{"formula": "Ga₂SeTe", "sg": "P6₃mc", "case": "neutral Se vacancy, 32-atom supercell", "xc": "DFT-LDA", "theoretical gap between filled and empty levels [eV]": 0.136}
{"formula": "Ga₂AlP₃ (gallium aluminum phosphide)", "sg": "P3m1", "xc": "DFT-LDA", "theoretical band gap [eV]": 1.40}
{"formula": "SnCuO₂ (tin copper oxide)", "sg": "P4mm", "case": "ultrathin sheet, 2-layer", "xc": "DFT-LDA", "cleavage energy [J/m²]": 0.28}
{"formula": "Zr3S2Se4", "sg": "P-3m1", "case": "As substituting for S, 1 in 8", "xc": "r²SCAN+D3(BJ)", "lattice constant a [Å]": 3.753, "lattice constant c [Å]": 18.07, "mean distance from the doped site to its 3 nearest neighbours [Å]": 2.658, "change in volume per atom [%]": -0.509}
{"formula": "lead (Pb)", "case": "(0001) surface slab, roughly 12 Å in thickness, outermost Pb sites occupied by Cd", "xc": "GGA-PBE", "density of states within about 0.2 eV of the Fermi level [states/eV per atom]": 0.525}
{"formula": "Hf2S", "sg": "P63/mmc", "case": "P substituting for S, 1 in 8", "xc": "GGA-PBE", "substitution energy [eV]": 0.45}
{"formula": "intermetallic Ta₃Nb₂", "sg": "C2/m", "xc": "DFT-LDA", "density of states within about 0.4 eV of the Fermi level [states/eV per atom]": 1.262}
{"formula": "In₂GaAl₂As₅ (indium gallium aluminum arsenide)", "sg": "R3m", "case": "(11-20) slab, slab thickness = 6.2 Å", "xc": "PBE+D3(BJ)", "electron affinity [eV]": 4.66}
{"formula": "half-Heusler AuScSn(110) slab", "case": "slab thickness = 4.5 Å", "xc": "HSE", "remark": "doubtful: the step to a band edge, which was taken from another method's bands, may not hold here", "theoretical band gap [eV]": 0.72}
{"formula": "Pb₂STe(11-20) slab", "sg": "P3m1", "case": "slab thickness = 4.3 Å", "xc": "GGA-PBEsol", "electron affinity [eV]": 3.69}
{"formula": "TiNb2TaSi4", "sg": "Pmm2", "case": "neutral Si-on-Ti antisite, 32-atom cell", "xc": "GGA-PBEsol", "mean outward shift of the defect site's first shell of neighbours [Å]": -0.006, "largest shift of a host atom [Å]": 0.208}
{"formula": "intermetallic NiPt", "sg": "C2/m", "xc": "GGA-PBE", "volume [Å³ per atom]": 13.4}
{"formula": "Al₂AsP(11-20) slab", "sg": "R3m", "case": "slab thickness = 13.8 Å", "xc": "GGA-PBEsol", "electron affinity [eV]": 4.68}
{"formula": "intermetallic La₂Ni₂In(100) slab", "sg": "P4/mbm", "case": "slab thickness = 7.5 Å", "xc": "r²SCAN", "density of states within about 0.2 eV of the Fermi level [states/eV per atom]": 0.689}
{"formula": "InGa₃Al₂N₆ (indium gallium aluminum nitride)", "sg": "P3m1", "case": "neutral Ga vacancy (site 2 of 3), 36-atom supercell", "xc": "GGA-PBE", "remark": "doubtful: the moment doesn't fit the electron count, so bands are partly filled on this k-mesh", "net spin moment of the cell [μB]": 2.881, "largest spin moment on one atom [μB]": 0.472}
{"formula": "CaNi₂O₄ (calcium nickel oxide)", "sg": "I4₁/a", "xc": "r²SCAN", "volume [Å³ per atom]": 11.3}